DFT results

Within DFT (LDA), NaLiTaNbO6 [R3, No. 146] (1:1 superlattice) is found to have a density of 6.057 g/cm³, a mean distance to the nearest neighbour of 1.961 Å, a lattice constant a of 5.272 Å, a lattice constant c of 13.66 Å, a mean distance from Nb to its 6 nearest neighbours of 1.977 Å and a mean distance from Ta to its 6 nearest neighbours of 1.981 Å.

Pb2ZrTiO6 [P4mm] (1 + 1 superlattice) was studied in PET-OMAD-S+D3(BJ) (machine-learned potential), where its volume equals 13.1 Å³/atom.

Within DFT-PBE, anatase hafnia is found to have a density of 8.238 g/cm³, a mean distance to the nearest neighbour of 2.066 Å, a lattice constant a of 4.005 Å and a mean distance from Hf to its 6 nearest neighbours of 2.090 Å. Experimentally, HfO2 (phase not stated) has a density of 10.108 g/cm³ (X-ray diffraction).

Within DFT-PBEsol, GaAlAsP [Pmm2, No. 25] (3:3 superlattice) (remark: doubtful) is found to have a mean electron mass of 0.16 m_e.

Within DFT (LDA), a sheet of GaSe is found to have an electron affinity of 4.20 eV.

Within DFT-PBE, Cd2ZnHgS2Se2 [Pm, No. 6] (1:1 superlattice) (remark: doubtful: the gap is so narrow that the bands may be inverted) is found to have a hole mass (harmonic mean over directions) of 0.102 m_e.

Within DFT-PBEsol, chalcopyrite silver aluminium selenide [I-42d, No. 122] is found to have an energy of formation of -0.57 eV/atom.

NbMoCr2Al2C2 [P3m1, No. 156] (1:1 superlattice) was studied in DFT (LDA), where its volume equals 12.1 Å³/atom.